At the PBEsol ΔSCF on r2SCAN+rVV10 geometries level, a surface Hf atom (bonded to 6 O, and to O of the adsorbate; 1.8 Å below the adsorbate-free surface's top heavy atom; one of 2 alike) beside reacted MeSO3H (split into CH3O3S (on Hf) and H (on O)) on monoclinic HfO2(-111) hydroxylated to 2.3 bridged and 2.3 terminal OH groups/nm² (areal coverage of 0.76 per square nanometer) (remark: its lab check passed, but had no case like this; its calibration, in a metal, may not carry over; other products may be lower; less sure for a transition metal in a compound) shows a Hf 4f7/2 core-level binding energy (CLBE, from the surface's pre-adsorption vacuum level, aligned to one measured peak) of 21.10 eV.